Calculated properties

| compound | symmetry | case | functional | remark | Si-29 contact hyperfine constant [MHz] | axial component b of the ²⁹Si hyperfine tensor (A∥ = a + 2b) [MHz] |
|---|---|---|---|---|---|---|
| diamond cubic Si | Fd-3m, #227 | vacancy complexed with a substitutional selenium impurity, charge 0, spin 1, about C3v symmetry, nucleus: Si with 4 Si at 2.35 to 2.37 Å, 2.37 Å from the atom with the most spin, mean of 6 alike | DFT-HSE06 | the ground state is unsure; the isotropic part lacks core polarization | -11.3 | -2.32 |